Relaxed structures from a DFT study of a Ga vacancy near the interface of Al2SiO5 on GaN(0001)

They can include metastable forms and reference structures, such as a clean host or a free molecule. Learned potentials proposed many of the starting structures, and made any amorphous part.

A periodic cell (Al30Ga74H4N75O76Si15, charge +1), relaxed in r2SCAN:
274
Lattice="11.4785 0 0 -0.4415 11.47 0 0.5053 -0.5656 23.5528" pbc="T T T"
N 3.602 0.925 0.04
N 0.488 1.665 0.092
N 2.713 3.965 0.096
N 8.093 5.546 0.089
N 10.294 7.836 0.07
N 7.249 8.605 0.068
N 0.999 10.128 0.064
N 9.397 10.869 0.095
Ga 8.473 0.707 0.54
Ga 5.397 1.498 0.506
Ga 7.589 3.739 0.597
Ga 4.529 4.511 0.585
Ga 1.428 5.296 0.642
Ga 9.887 6.006 0.639
Ga 3.642 7.529 0.566
Ga 5.856 9.827 0.593
Ga 2.82 10.559 0.624
Ga 2.267 2.196 0.715
Ga 10.727 3.002 0.71
Ga 6.711 6.822 0.653
Ga 0.592 8.325 0.681
Ga 8.956 9.074 0.744
Ga -0.315 11.378 0.75
N 8.486 0.682 2.508
N 5.408 1.451 2.483
N 7.614 3.737 2.55
N 4.527 4.494 2.549
N 3.622 7.562 2.544
N 5.856 9.889 2.544
N 2.31 2.193 2.635
N 10.712 2.981 2.639
N 1.435 5.294 2.588
N 9.839 6.034 2.597
N 6.739 6.811 2.608
N 0.569 8.329 2.611
N 2.763 10.621 2.577
N 8.966 9.097 2.659
N -0.331 11.377 2.666
Ga 6.722 0.197 3.191
Ga 3.66 0.926 3.227
Ga 8.93 2.459 3.205
Ga 5.839 3.229 3.193
Ga 2.768 4.002 3.218
Ga 8.06 5.521 3.212
Ga 4.947 6.285 3.186
Ga 7.168 8.609 3.216
Ga 4.086 9.34 3.202
Ga 0.554 1.697 3.287
Ga 11.163 4.771 3.256
Ga 1.894 7.06 3.26
Ga 10.289 7.811 3.268
Ga 1.016 10.106 3.272
Ga 9.367 10.893 3.256
N 6.731 0.205 5.148
N 5.845 3.231 5.138
N 4.949 6.298 5.13
N 4.081 9.363 5.148
N 3.643 0.934 5.186
N 0.557 1.69 5.229
N 8.95 2.444 5.161
N 2.754 4 5.164
N 11.154 4.76 5.203
N 8.054 5.509 5.189
N 1.875 7.059 5.191
N 10.273 7.817 5.221
N 7.163 8.625 5.167
N 0.995 10.106 5.222
N 9.377 10.884 5.203
Ga 6.704 6.815 5.688
Ga 8.489 0.673 5.825
Ga 5.399 1.469 5.818
Ga 2.333 2.227 5.84
Ga 10.71 2.972 5.815
Ga 7.605 3.7 5.776
Ga 4.526 4.532 5.846
Ga 1.457 5.28 5.825
Ga 9.823 6.027 5.816
Ga 8.934 9.094 5.817
Ga 5.819 9.899 5.793
Ga 11.589 -0.095 5.855
Ga 3.657 7.572 5.866
Ga 0.575 8.321 5.88
Ga 2.765 10.615 5.854
N 6.607 7.153 7.642
N 7.638 3.561 7.732
N 4.512 4.444 7.719
N 3.601 7.663 7.726
N 5.77 10.003 7.748
N 11.567 -0.102 7.826
N 8.503 0.623 7.797
N 5.384 1.467 7.777
N 2.295 2.22 7.809
N 10.719 2.97 7.778
N 1.454 5.291 7.781
N 9.819 6 7.776
N 0.537 8.323 7.846
N 8.926 9.084 7.785
N 2.724 10.649 7.823
Ga 6.695 0.248 8.413
Ga 3.628 0.946 8.408
Ga 0.548 1.687 8.411
Ga 8.994 2.373 8.393
Ga 5.793 3.283 8.356
Ga 2.822 4.045 8.379
Ga 11.21 4.751 8.391
Ga 8.208 5.21 8.422
Ga 1.992 7.064 8.409
Ga 10.252 7.798 8.416
Ga 7.114 8.857 8.406
Ga 4.056 9.314 8.411
N 6.59 6.283 8.536
Ga 0.983 10.113 8.475
Ga 9.382 10.844 8.465
N 5.82 3.25 10.341
N 8.176 5.426 10.345
N 7.133 8.602 10.31
N 6.703 0.196 10.401
N 3.619 0.915 10.401
N 0.502 1.682 10.391
N 8.987 2.439 10.373
N 2.757 3.997 10.371
N 11.219 4.755 10.367
N 1.97 7.056 10.409
N 10.306 7.797 10.376
N 4.085 9.303 10.396
N 0.946 10.152 10.514
N 9.318 10.829 10.467
Ga 6.739 6.731 10.619
Ga 2.277 2.208 10.895
Ga 7.61 3.687 10.854
Ga 9.884 6.023 10.922
O 4.92 6.231 10.855
Ga 8.462 0.688 11.002
Ga 5.364 1.459 10.952
Ga 10.728 3.006 11.01
Ga 1.49 5.293 10.986
Ga 0.603 8.305 10.971
Ga 5.824 9.861 10.989
Ga 11.486 -0.058 11.1
Ga 4.485 4.434 11.065
Ga 8.897 8.995 11.06
Ga 2.774 10.589 11.069
Ga 3.662 7.597 11.17
H 8.89 8.651 12.553
O 7.482 3.768 12.715
O 6.967 6.564 12.653
O 2.176 2.111 12.769
O 9.757 5.658 12.774
O 0.983 8.064 12.805
O 5.813 9.744 12.817
O 3.127 10.319 12.832
O 8.243 1.105 12.864
O 5.368 1.73 12.854
O 11.098 3.235 12.935
O 4.097 4.119 12.912
O 1.313 5.491 12.921
O 11.01 0.502 12.956
O 3.863 7.284 13.157
Al 8.055 5.321 13.335
Al 6.99 2.226 13.432
Al 11.216 4.921 13.488
Al 0.59 1.851 13.578
Al 3.769 2.115 13.65
Al 5.695 7.115 13.775
Al 2.237 6.746 13.883
Al 9.476 0.4 13.964
O 8.177 10.292 14.026
Si 0.4 8.717 14.184
Si 6.544 9.948 14.201
O 0.975 10.221 14.244
Si 2.608 10.655 14.303
Si 4.239 4.682 14.437
O 10.326 8.465 14.465
O 3.265 0.749 14.61
O 5.518 5.606 14.671
O 6.823 8.344 14.681
Al 8.707 8.838 14.918
O 8.428 5.066 15.003
O 7.123 2.459 15.094
O 4.053 3.183 15.128
O 2.979 5.519 15.119
O 1.154 7.576 15.146
O 11.115 5.308 15.247
O 0.697 1.839 15.278
O 5.947 10.914 15.306
O 9.603 0.866 15.585
O 3.2 9.92 15.62
Si 9.646 4.921 15.989
Al 0.09 6.808 16.52
O 8.774 9.363 16.508
Al 1.068 0.773 16.552
Si 6.618 2.518 16.572
O 9.994 3.443 16.627
O 5.255 1.622 16.797
Al 3.547 2.447 16.806
O 0.682 10.535 16.757
O 1.886 3.528 16.903
Al 6.155 -0.073 16.957
Al 2.842 5.104 17.004
O 9.715 6.229 16.989
Al 9.437 1.481 17.169
Al 2.824 10.593 17.202
O 2.712 0.916 17.255
O 6.713 3.919 17.288
Al 11.706 3.253 17.361
O 1.501 6.206 17.42
O 7.535 1.366 17.467
O 11.249 8.166 17.566
O 3.92 6.625 17.679
O 11.34 1.444 17.815
O 4.072 3.925 17.753
O 6.766 6.828 17.804
O 6.707 10.118 17.94
Si 0.48 9.502 17.986
Si 8.315 9.724 17.976
O 4.387 10.815 18.051
O 2.123 9.146 18.179
Al 8.479 6.729 18.322
O 9.418 -0.22 18.361
Al 2.435 7.385 18.447
Si 5.341 6.905 18.535
Al 5.603 4.104 18.637
O 11.301 4.105 18.828
O 8.598 8.426 18.887
O 9.172 2.486 18.983
O 8.835 5.23 19.24
Al 5.436 10.007 19.239
O 11.38 10.334 19.21
Al 10.859 0.267 19.258
O 4.929 8.301 19.261
Al 7.571 1.726 19.426
Si 9.82 3.998 19.453
O 6.234 2.819 19.646
O 5.389 5.601 19.566
O 2.082 6.969 20.043
O 7.059 0.147 20.065
O 10.724 0.947 20.927
O 10.226 3.679 21.069
O 5.343 10.005 21.082
O 1.776 -0.374 21.347
O 7.837 2.133 21.259
O 1.464 2.568 21.321
O 2.336 4.737 21.312
O 9.379 7.274 21.318
O 8.03 9.836 21.333
O 4.663 2.694 21.416
O 0.258 5.998 21.448
O 6.354 7.514 21.353
O 2.924 9.02 21.387
Si 6.305 2.984 21.515
O 6.745 4.527 21.496
Al 5.682 5.891 21.538
Si 2.436 6.367 21.493
O 4.065 6.682 21.513
O 0.229 8.639 21.459
Si 6.75 10.779 21.507
Al 0.492 4.223 21.597
Al 4.603 8.436 21.587
Al 9.538 2.132 21.686
Al 7.937 8.128 21.727
Al 0.884 0.998 21.794
Al 3.086 3.227 21.803
Si 1.518 9.58 21.843
Si 10.872 7.298 21.862
H 4.044 0.349 22.573
H 8.538 5.001 22.621
H 9.913 10.226 22.629
N 7.194 -0.338 23.261
N 6.363 2.685 23.394
N 2.318 6.522 23.373
N 9.497 1.932 23.518
N 11.688 4.158 23.514
N 5.49 5.719 23.542
N 4.636 8.74 23.521

A periodic cell (Al30Ga74H4N75O76Si15, charge +1), relaxed in r2SCAN:
274
Lattice="11.4785 0 0 -0.4415 11.47 0 0.5053 -0.5656 23.5528" pbc="T T T"
N 3.61 0.935 0.028
N 7.256 8.615 0.045
N 0.498 1.674 0.088
N 2.722 3.973 0.085
N 8.1 5.551 0.07
N 10.3 7.846 0.062
N 1.002 10.136 0.054
N 9.4 10.879 0.084
Ga 8.477 0.714 0.539
Ga 5.405 1.507 0.501
Ga 7.593 3.749 0.59
Ga 4.538 4.516 0.575
Ga 1.433 5.302 0.628
Ga 9.892 6.012 0.62
Ga 6.722 6.831 0.626
Ga 3.647 7.532 0.557
Ga 5.865 9.834 0.576
Ga 2.826 10.568 0.602
Ga 2.275 2.205 0.704
Ga 10.732 3.01 0.703
Ga 0.597 8.332 0.669
Ga 8.958 9.084 0.728
Ga -0.314 11.386 0.739
N 8.493 0.7 2.503
N 5.416 1.467 2.476
N 7.613 3.753 2.538
N 4.533 4.504 2.54
N 3.634 7.573 2.548
N 5.874 9.904 2.526
N 2.313 2.206 2.623
N 10.712 2.989 2.63
N 1.438 5.302 2.578
N 9.841 6.048 2.572
N 6.748 6.822 2.572
N 0.576 8.339 2.603
N 8.971 9.112 2.641
N 2.77 10.641 2.56
N -0.328 11.39 2.653
Ga 6.733 0.213 3.179
Ga 3.669 0.948 3.208
Ga 8.925 2.483 3.203
Ga 5.848 3.245 3.194
Ga 2.774 4.012 3.201
Ga 11.153 4.782 3.232
Ga 8.06 5.54 3.205
Ga 4.979 6.289 3.167
Ga 1.895 7.064 3.231
Ga 10.284 7.821 3.249
Ga 7.177 8.604 3.205
Ga 4.107 9.371 3.157
Ga 1.02 10.123 3.245
Ga 9.368 10.906 3.246
Ga 0.555 1.711 3.275
N 6.745 0.233 5.133
N 5.844 3.257 5.142
N 2.753 4.009 5.148
N 8.054 5.538 5.147
N 4.977 6.305 5.113
N 7.177 8.62 5.139
N 4.114 9.407 5.116
N 3.655 0.964 5.169
N 0.558 1.709 5.218
N 8.934 2.486 5.159
N 11.14 4.772 5.17
N 1.884 7.061 5.196
N 10.277 7.834 5.2
N 1.006 10.125 5.198
N 9.381 10.91 5.189
Ga 3.682 7.6 5.652
Ga 11.59 -0.077 5.84
Ga 8.503 0.714 5.816
Ga 5.415 1.491 5.813
Ga 2.331 2.24 5.83
Ga 10.698 2.989 5.801
Ga 7.6 3.765 5.794
Ga 4.517 4.551 5.838
Ga 1.43 5.255 5.787
Ga 9.806 6.038 5.807
Ga 6.721 6.829 5.831
Ga 0.567 8.341 5.826
Ga 8.929 9.116 5.809
Ga 5.89 9.913 5.76
Ga 2.777 10.649 5.792
N 3.936 7.874 7.581
N 4.456 4.46 7.716
N 1.346 5.155 7.731
N 6.809 6.889 7.7
N 5.993 9.996 7.713
N 11.597 -0.098 7.807
N 8.544 0.727 7.782
N 5.413 1.471 7.779
N 2.289 2.207 7.807
N 10.688 2.953 7.76
N 7.598 3.757 7.766
N 9.825 6.018 7.758
N 0.577 8.328 7.792
N 8.96 9.148 7.761
N 2.767 10.65 7.764
Ga 7.978 5.592 8.32
Ga 10.22 7.825 8.341
Ga 6.788 0.27 8.4
Ga 3.642 0.973 8.403
Ga 0.529 1.695 8.407
Ga 8.936 2.505 8.386
Ga 5.779 3.331 8.355
Ga 2.786 4.028 8.391
Ga 11.09 4.712 8.391
N 3.555 7.059 8.448
Ga 7.176 8.579 8.364
Ga 4.271 9.623 8.363
Ga 9.382 10.889 8.442
Ga 1.605 6.859 8.452
Ga 1.01 10.126 8.454
N 5.787 3.262 10.34
N 8.035 5.544 10.302
N 10.239 7.815 10.268
N 4.134 9.369 10.272
N 6.722 0.211 10.379
N 3.613 0.903 10.399
N 0.497 1.717 10.387
N 8.963 2.502 10.372
N 2.746 4.038 10.395
N 11.177 4.784 10.375
N 1.822 7.058 10.388
Ga 3.698 7.515 10.394
N 7.13 8.576 10.35
N 9.321 10.874 10.445
N 0.945 10.173 10.46
Ga 7.578 3.76 10.805
Ga 5.369 1.459 10.93
Ga 2.281 2.222 10.895
Ga 9.814 6.056 10.877
O 4.968 6.25 10.912
Ga 0.495 8.354 10.922
Ga 8.471 0.732 10.995
Ga 10.71 3.034 11.024
Ga 6.776 6.812 10.982
Ga 8.915 9.035 11.034
Ga 5.859 9.875 10.997
Ga 11.49 -0.03 11.087
Ga 4.482 4.439 11.126
Ga 1.456 5.304 11.058
Ga 2.772 10.546 11.053
H 9.015 8.718 12.539
O 7.474 3.742 12.687
O 9.734 5.637 12.744
O 0.367 8.012 12.675
O 5.372 1.683 12.839
O 2.202 2.12 12.762
O 5.876 9.895 12.818
O 3.049 10.067 12.78
O 8.272 1.08 12.874
O 11.142 3.28 12.932
O 6.971 6.522 12.856
O 11.037 0.521 12.953
O 4.154 4.127 12.961
O 1.379 5.534 12.977
Al 6.996 2.194 13.415
Al 8.087 5.236 13.393
Al 11.234 4.982 13.483
Al 0.612 1.877 13.574
O 4.003 7.191 13.599
Al 3.769 1.965 13.663
Al 9.509 0.379 13.979
Al 2.446 6.574 14.085
Al 5.697 6.99 14.058
Si 0.282 8.572 14.147
O 8.238 10.25 14.087
Si 6.579 9.948 14.222
O 0.916 10.052 14.221
Si 2.549 10.46 14.253
O 3.21 0.562 14.496
Si 4.324 4.538 14.524
O 10.306 8.237 14.784
O 6.83 8.349 14.752
O 5.628 5.395 14.857
O 8.476 4.93 15.033
O 1.204 7.49 15.037
Al 8.698 8.809 15.05
O 7.104 2.419 15.082
O 4.064 3.009 15.132
O 3.035 5.309 15.248
O 0.758 1.85 15.266
O 11.12 5.304 15.253
O 5.985 10.904 15.342
O 9.655 0.883 15.592
O 3.176 9.8 15.593
Si 9.686 4.882 16.029
Al 11.546 6.827 16.446
Al 1.1 0.782 16.539
Si 6.667 2.495 16.581
O 8.781 9.444 16.594
O 10.066 3.43 16.704
O 0.68 10.541 16.738
O 5.31 1.6 16.866
Al 3.598 2.41 16.862
Al 6.184 -0.094 16.987
O 1.919 3.464 17.048
O 9.698 6.204 17.006
Al 2.851 5.054 17.084
Al 2.836 10.542 17.146
O 2.76 0.871 17.207
Al 9.484 1.492 17.18
O 6.788 3.896 17.298
O 1.484 6.186 17.374
O 7.6 1.36 17.471
Al 0.262 3.247 17.497
O 11.277 8.149 17.555
O 3.9 6.602 17.712
O 11.375 1.43 17.847
O 4.141 3.905 17.752
O 6.75 6.823 17.807
Si 0.483 9.502 17.961
O 6.709 10.119 18.006
O 4.382 10.77 18.023
Si 8.317 9.74 18.067
O 2.123 9.137 18.159
Al 8.468 6.715 18.336
Al 2.387 7.371 18.42
O 9.412 -0.205 18.455
Al 5.67 4.104 18.634
Si 5.326 6.896 18.553
O 11.323 4.117 18.942
O 8.588 8.403 18.928
O 9.199 2.494 19.02
O 11.387 10.313 19.2
Al 10.888 0.257 19.286
O 8.825 5.229 19.27
O 4.92 8.288 19.286
Al 5.402 9.996 19.253
Al 7.602 1.716 19.434
Si 9.812 4.006 19.506
O 5.404 5.588 19.573
O 6.271 2.82 19.653
O 2.075 6.963 20.026
O 7.019 0.168 20.081
O 10.745 0.95 20.947
O 10.207 3.69 21.121
O 5.332 10.003 21.091
O 1.788 -0.37 21.336
O 7.851 2.121 21.272
O 1.479 2.57 21.308
O 2.338 4.74 21.302
O 9.385 7.275 21.316
O 6.357 7.509 21.348
O 8.019 9.848 21.312
O 4.673 2.7 21.403
O 2.921 9.005 21.383
Si 6.319 2.982 21.509
O 6.758 4.526 21.499
Al 5.686 5.884 21.534
O 0.272 6.008 21.451
Si 2.431 6.372 21.48
O 4.064 6.674 21.502
O 0.227 8.65 21.45
Si 6.738 10.789 21.505
Al 0.497 4.226 21.579
Al 4.604 8.425 21.575
Al 9.547 2.124 21.701
Al 7.94 8.136 21.703
Al 0.904 1.005 21.795
Al 3.098 3.235 21.791
Si 1.52 9.583 21.833
Si 10.877 7.306 21.857
H 4.058 0.367 22.561
H 8.547 4.996 22.602
H 9.915 10.242 22.617
N 7.197 -0.333 23.258
N 6.369 2.69 23.388
N 2.323 6.528 23.367
N 9.501 1.935 23.527
N 11.698 4.162 23.504
N 5.493 5.723 23.533
N 4.64 8.741 23.515

A periodic cell (Al30Ga74H4N75O76Si15, charge +4, net moment 1 μB), relaxed in HSE06:
274
Lattice="11.4785 0 0 -0.4415 11.47 0 0.5053 -0.5656 23.5528" pbc="T T T"
N 4.986 6.283 0.018
N 3.606 0.928 0.062
N 0.491 1.668 0.112
N 2.715 3.963 0.116
N 8.101 5.543 0.1
N 10.299 7.841 0.093
N 7.255 8.607 0.08
N 1.004 10.132 0.088
N 9.398 10.869 0.117
Ga 8.474 0.706 0.537
Ga 5.405 1.494 0.497
Ga 3.638 7.536 0.533
Ga 7.595 3.737 0.587
Ga 4.533 4.5 0.563
Ga 1.432 5.3 0.635
Ga 9.893 6.01 0.633
Ga 6.723 6.824 0.626
Ga 5.866 9.831 0.584
Ga 2.825 10.56 0.617
Ga 2.267 2.195 0.717
Ga 10.727 3.004 0.708
Ga 0.597 8.33 0.683
Ga 8.959 9.077 0.747
Ga -0.315 11.38 0.752
N 8.488 0.684 2.524
N 5.416 1.446 2.501
N 3.622 7.569 2.547
N 7.617 3.739 2.561
N 4.53 4.482 2.556
N 1.44 5.293 2.608
N 9.845 6.039 2.606
N 6.755 6.812 2.598
N 0.575 8.331 2.628
N 5.866 9.883 2.565
N 2.773 10.62 2.594
N 2.314 2.192 2.654
N 10.713 2.982 2.652
N 8.968 9.098 2.677
N -0.329 11.379 2.68
Ga 4.963 6.287 3.078
Ga 6.731 0.192 3.186
Ga 3.666 0.924 3.213
Ga 8.932 2.461 3.196
Ga 5.851 3.222 3.164
Ga 2.766 3.998 3.186
Ga 11.16 4.772 3.241
Ga 8.069 5.525 3.185
Ga 1.896 7.061 3.233
Ga 7.177 8.598 3.204
Ga 4.096 9.342 3.172
Ga 0.552 1.697 3.278
Ga 10.293 7.816 3.257
Ga 1.019 10.112 3.259
Ga 9.368 10.895 3.253
N 4.966 6.293 5.048
N 6.732 0.194 5.168
N 3.653 0.924 5.196
N 0.563 1.698 5.239
N 8.94 2.462 5.171
N 5.845 3.239 5.161
N 2.767 4.001 5.191
N 11.155 4.771 5.206
N 8.055 5.53 5.181
N 1.901 7.06 5.214
N 10.294 7.828 5.227
N 7.171 8.591 5.199
N 4.095 9.341 5.178
N 1.007 10.112 5.226
N 9.376 10.886 5.217
Ga 4.537 4.551 5.666
Ga 6.692 6.794 5.66
Ga 3.69 7.542 5.695
Ga 11.592 -0.092 5.841
Ga 8.496 0.688 5.816
Ga 5.406 1.461 5.796
Ga 2.338 2.212 5.814
Ga 10.707 2.979 5.798
Ga 7.619 3.733 5.766
Ga 1.442 5.277 5.803
Ga 9.824 6.044 5.798
Ga 8.945 9.093 5.812
Ga 5.849 9.882 5.785
Ga 2.773 10.607 5.829
Ga 0.587 8.334 5.851
N 7.611 3.734 7.743
N 4.621 4.924 7.729
N 6.326 6.69 7.722
N 3.962 7.275 7.746
N 11.587 -0.104 7.821
N 8.498 0.685 7.789
N 5.385 1.538 7.772
N 2.37 2.256 7.804
N 10.714 2.988 7.763
N 1.43 5.29 7.774
N 9.756 6.048 7.765
N 0.657 8.302 7.835
N 8.904 9.043 7.79
N 5.841 9.903 7.76
N 2.797 10.545 7.82
N 4.974 6.294 7.943
Ga 7.977 5.512 8.329
Ga 6.72 0.232 8.396
Ga 3.655 0.911 8.411
Ga 0.548 1.709 8.398
Ga 8.964 2.468 8.38
Ga 5.844 3.338 8.366
Ga 2.76 4.079 8.412
Ga 11.129 4.771 8.379
Ga 10.298 7.81 8.394
Ga 7.097 8.598 8.385
Ga 4.16 9.281 8.448
Ga 9.355 10.858 8.442
Ga 1.987 6.996 8.453
Ga 1.003 10.118 8.485
N 5.785 3.297 10.306
N 11.182 4.79 10.341
N 8.025 5.556 10.263
N 10.316 7.811 10.342
N 7.116 8.56 10.309
N 6.7 0.216 10.365
N 3.619 0.906 10.384
N 0.506 1.711 10.361
N 8.961 2.507 10.351
N 2.77 4.034 10.357
N 2.01 7.065 10.405
N 4.102 9.276 10.382
N 9.305 10.867 10.43
N 0.943 10.161 10.491
Ga 7.59 3.763 10.815
O 4.966 6.275 10.821
Ga 5.361 1.478 10.931
Ga 2.283 2.216 10.885
Ga 9.82 6.044 10.877
Ga 8.458 0.737 10.985
Ga 10.72 3.028 11.001
Ga 1.457 5.308 11.001
Ga 6.769 6.811 10.966
Ga 0.601 8.316 10.972
Ga 8.916 9.034 11.013
Ga 5.843 9.888 10.979
Ga 11.478 -0.033 11.081
Ga 4.486 4.473 11.117
Ga 2.768 10.578 11.065
Ga 3.672 7.617 11.27
H 8.867 8.674 12.504
O 2.192 2.133 12.738
O 7.444 3.789 12.673
O 9.706 5.617 12.718
O 8.247 1.13 12.839
O 5.36 1.762 12.809
O 6.956 6.555 12.814
O 0.929 8.024 12.775
O 5.83 9.831 12.793
O 3.083 10.15 12.792
O 11.007 0.52 12.911
O 11.106 3.239 12.895
O 4.105 4.181 12.914
O 1.291 5.48 12.901
O 3.863 7.254 13.192
Al 6.983 2.237 13.422
Al 8.062 5.268 13.408
Al 11.184 4.918 13.477
Al 0.601 1.854 13.556
Al 3.761 2.055 13.656
Al 2.218 6.694 13.922
Al 5.667 7.102 13.947
Al 9.478 0.42 13.956
O 8.173 10.309 14.02
Si 0.354 8.673 14.16
Si 6.533 9.991 14.2
O 0.945 10.165 14.221
Si 2.584 10.555 14.267
O 10.276 8.438 14.421
O 3.27 0.646 14.502
Si 4.218 4.652 14.468
O 6.776 8.391 14.696
O 5.49 5.571 14.762
Al 8.699 8.875 14.94
O 8.463 4.994 15.04
O 7.096 2.484 15.075
O 4.019 3.137 15.104
O 2.954 5.486 15.131
O 1.117 7.543 15.119
O 0.749 1.813 15.235
O 11.111 5.301 15.22
O 5.946 10.952 15.305
O 9.618 0.909 15.563
O 3.193 9.851 15.582
Si 9.692 4.901 16.021
Al 1.108 0.802 16.547
Al 0.089 6.816 16.544
O 8.764 9.389 16.519
Si 6.651 2.526 16.578
O 10.058 3.451 16.688
O 5.287 1.639 16.814
Al 3.58 2.458 16.835
O 0.756 10.561 16.76
Al 6.167 -0.059 16.968
O 1.896 3.518 16.962
Al 2.841 5.101 17.044
O 9.746 6.223 16.996
O 2.763 0.922 17.203
Al 9.471 1.471 17.172
Al 2.823 10.575 17.154
O 6.749 3.919 17.302
O 1.503 6.216 17.43
O 7.574 1.383 17.462
Al 0.255 3.261 17.475
O 11.249 8.209 17.522
O 4.107 3.94 17.736
O 3.923 6.615 17.687
O 11.37 1.445 17.823
O 6.768 6.821 17.816
Si 0.508 9.518 17.976
Si 8.32 9.737 17.994
O 6.715 10.14 17.961
O 4.386 10.795 18.015
O 2.137 9.137 18.168
Al 8.485 6.731 18.332
O 9.443 -0.211 18.359
Si 5.343 6.896 18.544
Al 2.452 7.391 18.459
Al 5.632 4.11 18.639
O 11.33 4.111 18.928
O 8.602 8.429 18.886
O 9.196 2.494 19.022
O 8.854 5.241 19.249
Al 5.415 9.99 19.222
O 11.408 10.346 19.2
Al 10.878 0.267 19.269
O 4.921 8.288 19.268
Al 7.59 1.741 19.442
Si 9.824 4.008 19.496
O 5.391 5.599 19.578
O 6.245 2.829 19.664
O 2.095 6.975 20.05
O 7.087 0.168 20.088
O 10.737 0.954 20.938
O 10.219 3.699 21.116
O 5.352 10.005 21.066
O 7.841 2.155 21.28
O 1.471 2.574 21.345
O 2.338 4.739 21.335
O 9.393 7.272 21.344
O 1.783 -0.369 21.378
O 4.672 2.71 21.439
O 6.351 7.515 21.376
O 2.927 9.02 21.42
O 8.035 9.832 21.352
Si 6.312 2.994 21.513
O 6.74 4.538 21.524
Al 5.671 5.894 21.535
O 0.311 6.024 21.492
Si 2.414 6.371 21.503
O 4.055 6.684 21.546
O 0.231 8.654 21.487
Si 6.756 10.776 21.499
Al 0.501 4.226 21.601
Al 4.608 8.438 21.586
Al 9.544 2.134 21.691
Al 7.942 8.126 21.73
Al 0.889 1.005 21.805
Al 3.092 3.231 21.813
Si 10.885 7.31 21.881
Si 1.524 9.586 21.861
H 4.043 0.356 22.596
H 8.55 4.99 22.632
H 9.914 10.224 22.652
N 7.197 -0.346 23.271
N 6.37 2.682 23.411
N 2.32 6.523 23.398
N 9.499 1.927 23.53
N 11.693 4.162 23.533
N 4.644 8.748 23.536
